HSE06 gives titanium aluminum nitride (Ti3AlN2) in No. 194 a volume of 11.7 Å³ per atom. HSE06 predicts that cadmium zinc oxide (CdZn2O3) in No. 156 has a computed band gap of 1.25 eV. AM05 predicts that barium platinum nitride (BaPtN) in No. 131 has a density of states within about 0.2 eV of the Fermi level of 0.292 states/eV per atom. r2SCAN+rVV10 predicts that Ge2S3 in Pnma has a lattice constant a of 8.728 Å, a lattice constant b of 3.470 Å, a lattice constant c of 13.62 Å, a density of 3.888 g/cm³ and a mean distance to the nearest neighbour of 2.390 Å. r2SCAN predicts that A15 V3Sn in No. 223 (under uniaxial strain of -1.2% in the [111] direction) has a density of states within about 0.2 eV of the Fermi level of 1.415 states/eV per atom, an energy relative to the unstrained cell of 0.454 meV/atom and a uniaxial stress, positive in tension of -0.528 GPa. PET-OMat-S (machine-learned potential) gives MgScPdNi intermetallic in No. 216 a lowest optical phonon at the zone centre (negative if imaginary) of 108.0 cm⁻¹. PBEsol gives zirconium molybdenum selenide (ZrMoSe4) in No. 8 a density of states within about 0.2 eV of the Fermi level of 0.589 states/eV per atom. HSE06 predicts that strontium copper oxide (Sr2Cu2O5) in No. 55 (+2.4% uniaxial deformation along [100], cell otherwise fixed) has an energy relative to the unstrained cell of 3.440 meV/atom and a uniaxial stress, positive in tension of 3.595 GPa.